| Formula | Space group | Theory | Calculated energy band gap [eV] |
|---|---|---|---|
| Zr2SnS6 | P-3m1, #164 | HSE06+D3 | 1.87 |